Calculated properties

compound & space group & case & method & density of states within about 0.4 eV of the Fermi level [states/eV per atom] \\
\hline
Nb$_{6}$MoRu intermetallic & No. 200 & - & DFT-HSE06 & 0.775 \\
TaNbW$_{4}$Mo$_{2}$ intermetallic & No. 115 & neutral B in an interstitial position, 32-atom cell & TM & 0.449 \\